crystal & symmetry & theory & effective mass of electrons [m_e] \\
\hline
Br₅KPa & C2/c & r²SCAN+rVV10 & 20.00 \\
BiCl₆CsGe & P312 & r²SCAN+rVV10 & 1.00 \\
BaMo₂O₈V & P3̄m1 & r²SCAN+U & 2.40 \\
MnO₄SnZn & P4₁22 & r²SCAN+U & 0.29 \\
Ag2ThBr8 & C2/m & r²SCAN+rVV10 & 3.00 \\
Al₂CrLi₂O₈Sb & Cm & r²SCAN+U & 0.71 \\
Ba₆F₃₄Mg₁₁ & P1̄ & r²SCAN & 0.53 \\
ZnPdF4 & I-4 & r²SCAN & 2.20 \\
Sr3CaPtO6 & R-3c & r²SCAN & 4.30 \\
B₁₂F₁₂K₂ & C2/c & r²SCAN & 0.75 \\
C₁₃H₉NO₂ & P2₁ & r²SCAN+rVV10 & 4.10 \\
TbBiNi2O6 & R3 & r²SCAN+U & 0.53 \\
BiIn₂MnS₆ & P1̄ & r²SCAN & 1.40 \\
Bi₂OSe₂ & P4/nmm & r²SCAN+rVV10 & 0.22 \\
Cu₃SeTe₃V & R3m & r²SCAN & 2.20 \\
Ba3AlN3 & P63/m & r²SCAN & 0.31 \\
TiNbO4 & Cm & r²SCAN+U & 1.60 \\
Na9LuSi4S12 & C2 & r²SCAN & 2.50 \\
AuKSe₂Zn & Cmme & r²SCAN+rVV10 & 0.38 \\
Cu₃LaO₆Sr₂ & P4/mmm & r²SCAN & 0.95 \\
Cs₃I₄NO₃Zn & Pnma & r²SCAN+rVV10 & 17.00 \\
ScSe₂Tl & R3̄m & r²SCAN+rVV10 & 1.10 \\
AgScS2 & R-3m & r²SCAN & 0.52 \\
TlYBi2O6 & R3 & r²SCAN & 2.30 \\